- Li9NO3 (No. 221): r²SCAN formation energy per atom -1.43 eV per atom
- Ti3WRu3Co (No. 99): HSE06 calculated VBM–CBM gap 0.00 eV
- CaPbCl4 (No. 12): rev-vdW-DF2 mean atomic volume 29.2 Å3/atom
- Cs2CdGeO4 (No. 82): PBEsol (remark: doubtful) orientationally averaged effective hole mass (harmonic average) 2.668 m0
- Ti4AlN3 (P63/mmc): HSE06 calculated VBM–CBM gap 0.00 eV [experimental value: band gap = 0 eV (a metal, no gap)]
- CMn2 (No. 12), 90° spin spiral: HSE06 net magnetization 0.00 Bohr magnetons per atom
- UCo2Ni2Sn (Imm2): HSE06 calculated VBM–CBM gap 0.00 eV
- Ti2Co3NiSiGe3 (No. 1), +1% uniaxial deformation along [100]: r²SCAN mean atomic volume 13.5 Å3/atom
- Pb6S2SeTe3 (No. 12), biaxial ε_∥ = -0.75%, (001) plane: PBEsol 50th-percentile optical transition energy 2.151 eV, total energy per atom referenced to zero strain 0.769 meV per atom, direction-averaged in-plane stress σ_ip (positive for tension) -0.537 GPa
- Co2CrGaO6 (No. 146): PBEsol mean atomic volume 9.0 Å3/atom
- Sr2NiAuAl4 (No. 38), biaxial ε_∥ = -2%, (001) plane: PBEsol near-Fermi-level density of states (DOS, window half-width ≈ 0.2 eV) 0.478 states/eV per atom, direction-averaged in-plane stress σ_ip (positive for tension) -3.227 GPa
- Na2Li2HfS2O2 (No. 12): WC orientationally averaged effective hole mass (harmonic average) 0.636 m0